Computed values

one additional La atom in an amorphous borosilicate network with four B atoms per 15 Si atoms, charge +1, mean over cells' lowest sites by r2SCAN meta-GGA (remark: this method missed its lab check; the glass is a bond-switching model) => minimum interatomic distance to La 2.15 Å